Calculated properties

formula  space group  system  method  remark  result
Cr transport along the (10-12)/[1-210] symmetric tilt grain boundary in hexagonal close-packed Ru  -  -  DFT (r2SCAN)  this method missed its lab check  energy of the substitutional Cr above the most stable state of Cr there 0.00 eV; energy of the pair of substitutional Cr and a vacancy on Ru sites above the most stable state of Cr there 1.57 eV; energy of the Cr interstitial or interstitialcy above the most stable state of Cr there 3.05 eV
Sb at the Mo(110)/β-Si₃N₄(0001) coincidence interface  -  substituting on the most open Mo site, one solute atom per 1.05 nm², matched at 15:2 surface cells, rotated by 19.5°, Si₃N₄ strained by 3.6% and 1.5%  DFT (r2SCAN)  not checked against measurements; an idealized interface, with no sites tried inside the Si3N4  segregation energy from a substitutional site in bulk Mo (negative if bound) -1.45 eV
amorphous 4:2:3 indium-gallium-zinc oxide  -  O atom (neighbours Ga at 1.97 Å (which has 5 O), Zn at 2.06 Å (5 O), In at 2.17 Å (6 O), In at 2.20 Å (5 O)), pristine, quenched model 6, 1 eV broadening, energies calibrated against the measured ZnO peak  LAK with a full core hole on r²SCAN geometries  not checked against measurements; a learned potential made the glass  peak cross-section of the O K-edge absorption (1st of 3 peaks) 1.05 Mb; peak cross-section of the O K-edge absorption (2nd of 3 peaks) 0.72 Mb; peak cross-section of the O K-edge absorption (3rd of 3 peaks) 0.75 Mb
wurtzite GaN  P63mc  Re on Ga's site, charge +1, spin 1/2, about Cs symmetry, nucleus: Ga with 4 N at 1.94 to 1.98 Å, 3.28 Å from the atom with the most spin, mean of 2 alike  DD-PBE0 on HSE06 geometries  -  quadrupole coupling eQVzz/h of ⁶⁹Ga 8.67 MHz; net spin on the atom (in its Voronoi cell) 0.006 electrons
amorphous In-Ga-Zn oxide (In:Ga:Zn = 3:2:1)  -  O atom (neighbours Ga at 1.85 Å (which has 3 O), Ga at 1.92 Å (4 O), Zn at 2.48 Å (5 O), In at 2.49 Å (6 O); 2.53 Å from the defect) at an O vacancy with one H 3.4 Å away (charge 0; as H on metal; the missing O was bonded to 2 In and 2 Ga; the metals nearest to the vacant site are Ga at 1.9 Å, In at 2.0 Å, Zn at 2.2 Å, Ga at 2.9 Å and Zn at 3.7 Å)  HSE06 on r²SCAN geometries  a learned potential made the glass; this form is never the stable one in HSE06  net s spin on the atom (in its PAW sphere) 0.006 electrons; net p spin on the atom (in its PAW sphere) 0.055 electrons
WOF₄ at Si-terminated WSi₂(112) (tetragonal polymorph) precovered by 4.8 CH₃ per nm²  -  supercell area of 1.24 nm²  rev-vdW-DF2  this method missed its lab check on clean surfaces  adsorption energy (negative if bound) -0.36 eV
slab of Al₀.₂₅Ga₀.₇₅N with Si₃N₄-covered polar faces  -  Si atom (bonded to 3 N at 1.79 to 1.86 Å and 1 Ga at 2.47 Å; 1.6 Å from the defect's centre; 0.8 Å into the amorphous Si3N4 from the interface at the N face (000-1) of Al0.25Ga0.75N) at an N vacancy (charge -1; 0.8 Å into the Al0.25Ga0.75N from the interface at the N face (000-1) of Al0.25Ga0.75N) in a stack  HSE06 ΔSCF  atoms' shifts narrowly missed their lab check; one small model of the interface; the frozen core made Si's shifts 12% too large in test molecules  core-level Si 2p binding-energy shift (relative to the mean line inside the amorphous Si3N4 without the defect) -0.99 eV
adsorbed CH₃CH₂I on Mo(110) with preadsorbed F at 10.7 atoms/nm²  -  supercell area of 1.12 nm²  rev-vdW-DF2  the layer has a lower arrangement that the search missed  net Bader charge on the adsorbate 0.17 e; work function change on adsorption -1.10 eV; highest harmonic wavenumber of the adsorbate 3093 cm-1
SiH₃CH₃* → SiH₂CH₃* + H* on the Si-terminated CoSi₂(111) surface with 6.3 CH₂CHCH₂/nm² preadsorbed  -  supercell area of 1.12 nm²  RPBE//rev-vdW-DF2  the surface itself rearranges; the search may have missed a lower arrangement of the layer; no saddle was found on the path; it binds differently on the clean surface  energy of the proposed path's top less that on the clean surface, both relative to the gas 2.15 eV
second transition state of F⁻ attack on the SnO₂ model cluster Sn(OH)₃-OSn(OH)₃ in aqueous solution (Sn–O cleavage pathway)  -  3 further explicit waters, etchant at 1 mol/L, a path on which the metal first binds the new group; at this point: Sn-O breaks  B3LYP-D4/C-PCM  -  Sn-O distance (bond to the leaving group) 3.182 Å; magnitude of the imaginary frequency 51 cm-1
B3 AlP  -  F_P, net charge +2, off-centre F in the optimised geometry  PBEsol (partly with r²SCAN force constants) + T-matrix  not checked against measurements; the defect's scattering is probably a little low; a charged defect's resonance can depend on the cell's size  lowest resonant phonon-scattering frequency (sharp or broad, from the scattering phase shifts) 6.0 THz
gaseous SiEt2Cl2  -  name: dichlorodiethylsilane  G0W0@ωB97X-D3(BJ)//ωB97X-D3(BJ)  -  binding energy of occupied level 1 (counted from the highest, with levels of like energy grouped) 10.7 eV; binding energy of occupied level 2 (counted from the highest, with levels of like energy grouped) 11.6 eV; binding energy of occupied level 3 (counted from the highest, with levels of like energy grouped) 11.9 eV; binding energy of occupied level 4 (counted from the highest, with levels of like energy grouped) 12.5 eV; binding energy of occupied level 5 (counted from the highest, with levels of like energy grouped) 12.9 eV; binding energy of occupied level 6 (counted from the highest, with levels of like energy grouped) 12.9 eV
tetragonal (P42/nmc) HfO2 with Pr on 6.25% of the cation sites and compensating vacancies on 1.56% of the O sites  -  stress-free, one quasi-random Hf30Pr2O63 cell  HSE06 on r²SCAN+rVV10 geometries  not checked against measurements; the tetragonal cell is distorted, and is tetragonal only on average; 4f levels left out  highest filled level relative to the polar Pca21 phase's (aligned at the anions) -0.03 eV; lowest empty level relative to the polar Pca21 phase's (aligned at the anions) 0.95 eV
amorphous 2:3:1 indium-gallium-zinc oxide  -  In atom (bonded to 7 O; to 6 O without the defect; 3.23 Å from the defect) at interstitial H (charge -1; as a hydroxyl; nearest metals Ga at 2.5 Å, In at 2.6 Å, In at 2.7 Å, In at 3.0 Å and In at 3.2 Å)  DFT (r2SCAN)  such values missed their lab check, which had only other elements; a learned potential made the glass; it may ionize in a larger cell; metals trap two of the electrons, and in HSE06 such forms are almost never as stable as charge +1; the sign means little, as η is near 1  quadrupole coupling C_Q of ¹¹⁵In -201 MHz; field-gradient asymmetry η 0.99
monoclinic ZrO2  P21/c  C on O's site next to Nb on Zr's site, charge -2, spin 1/2, on the O site with 4 Zr at a mean 2.21 Å, about C1 symmetry, nucleus: Zr with 7 O at 2.06 to 2.27 Å, 3.46 Å from the atom with the most spin  r²SCAN on HSE06 geometries  -  net spin on the atom (in its Voronoi cell) 0.009 electrons
CaF2  Fm-3m  interstitial F, net spin 1 μB at charge 0 and 0 μB at charge -1  DD-r²SCAN  such values missed their lab check  vertical emission energy if radiative (electron capture at charge 0) 6.04 eV; vertical photoionization energy (electron release from charge -1) 10.90 eV; vertical emission energy if radiative (hole capture at charge -1) 1.87 eV; vertical photoionization energy (hole release from charge 0) 6.72 eV